Computed values

CH3I on (110)-oriented tetragonal MoSi2 with a mixed Mo/Si terminating layer was studied in optB88-vdW//rev-vdW-DF2 (remark: the same calculation in rev-vdW-DF2 missed its lab check), where its adsorption energy (negative if bound) equals -1.05 eV and its formation energy (against CH4(g), HI(g) and H2(g)) equals -0.42 eV.
Within optB88-vdW//rev-vdW-DF2, CH3 adsorbed on Mo(321) precovered with 7.2 CH3 per nm² (1.11 nm² cell) (remark: the same calculation in rev-vdW-DF2 missed its lab check on clean surfaces; the search may have missed a lower arrangement of the layer) is found to have an adsorption energy (negative if bound) of -2.24 eV and a change in adsorption energy from the clean surface (positive if weaker) of 0.52 eV.
Ni(CO)4(ads) on NiAl(100) with Al termination was studied in optB88-vdW//rev-vdW-DF2 (remark: the same calculation in rev-vdW-DF2 missed its lab check; some starts fell apart, so it may be short-lived), where its adsorption energy (negative if bound) equals -2.21 eV and its formation energy (against Ni(s), CH4(g), H2O(g) and H2(g)) equals 5.56 eV.
Ti(NMe2)4 adsorbed on GaN(0001), with NH2 on three in four of the top Ga atoms and NH3 on the rest (coverage 0.95 per nm², intact) was studied in RPBE-D3//r2SCAN+rVV10 (remark: not checked against measurements; the slab has an unscreened polarization field), where its adsorption energy (negative if bound) equals -0.68 eV.
NH3 on the methylcyclopentadienyl-modified Ru(0001) slab (initial MeCp surface density 1.9 per nm²) (1.59 nm² cell) was studied in rev-vdW-DF2 (remark: this method missed its lab check on clean surfaces), where its adsorption energy (negative if bound) equals -0.84 eV.
Within HSE06-D3//r2SCAN+rVV10, GeH4 adsorbed on fluorinated rutile SnO2(110) with 4.7 terminal and 4.7 bridging F per nm² (coverage 0.78 per nm², intact) (remark: not checked against measurements; depends on the slab's thickness; at best metastable, as a reacted form is lower in r2SCAN+rVV10) is found to have an adsorption energy (negative if bound) of -0.27 eV.
the SiH3Cl adsorbate on the silicon-terminated (111) face of NiSi2 already covered by 15.6 additional silicon atoms per square nanometer (1.15 nm² cell) was studied in r2SCAN+rVV10//rev-vdW-DF2 (remark: the same calculation in rev-vdW-DF2 missed its lab check on clean surfaces), where its adsorption energy (negative if bound) equals -0.27 eV and its change in adsorption energy from the clean surface (positive if weaker) equals 0.03 eV.
RuCp2 adsorbed on GaAs(100)-(2×2), ending in As dimers with one H each (coverage 0.78 per nm², intact) was studied in RPBE-D3//r2SCAN+rVV10 (remark: not checked against measurements), where its adsorption energy (negative if bound) equals -0.65 eV.
Within RPBE//rev-vdW-DF2, CH3 adsorbed on the Si-terminated NbSi2(10-12) surface pre-covered by 5.2 I nm⁻² (1.53 nm² cell) (remark: the same calculation in rev-vdW-DF2 missed its lab check on clean surfaces) is found to have an adsorption energy (negative if bound) of -2.09 eV and a change in adsorption energy from the clean surface (positive if weaker) of -0.06 eV.
GeH4 adsorbed on the hydroxylated monoclinic HfO2 (001) surface (7.6 bridging OH/nm²) (coverage 0.95 per nm², intact) was studied in r2SCAN+rVV10 (remark: not checked against measurements), where its adsorption energy (negative if bound) equals -0.34 eV.
Within rev-vdW-DF2, NiCl2 adsorbed on Ni-terminated δ-Ni2Si(100) (axes b < a < c) precovered with 22.9 Ni per nm² (1.05 nm² cell) (remark: this method missed its lab check on clean surfaces; a bond is so stretched that an adsorbate may be little more than its pieces; an adsorbed state may be short-lived; it may split as it lands) is found to have an adsorption energy (negative if bound) of -4.22 eV and a change in adsorption energy from the clean surface (positive if weaker) of -0.34 eV.
Within rev-vdW-DF2, AlCl3 adsorbed on Al-terminated γ-TiAl(110) precovered with 17.5 Al per nm² (1.37 nm² cell) (remark: this method missed its lab check on clean surfaces) is found to have an adsorption energy (negative if bound) of -1.50 eV and a change in adsorption energy from the clean surface (positive if weaker) of 0.51 eV.
Within r2SCAN+rVV10//rev-vdW-DF2, Si3H8(ads) on CoSi(100) (Co/Si-terminated, precovered with Cp at 1.9 × 10¹⁴ cm⁻²) (1.56 nm² cell) (remark: the same calculation in rev-vdW-DF2 missed its lab check on clean surfaces; an adsorbate has partly split; an adsorbed state may be short-lived; it may split as it lands; the slab's lower magnetic state isn't used) is found to have an adsorption energy (negative if bound) of -3.62 eV.